## F1 O3 V2 in Amm2
r2SCAN+U results
total magnetic moment per atom: 0.50 μ_B/atom

## F1 H3 K1 O3 P1 in P2_1/c
r2SCAN results
density of states effective mass for electrons: 4.2 m_e
NC (300 K): 2.2e+20 cm⁻³
energy offset of the second conduction band from the first: 0.00 eV
effective mass of holes: 18 m_e
valence-band density-of-states effective mass: 12 m_e
hole effective density of states (Nv) at 300 K: 1.1e+21 cm⁻³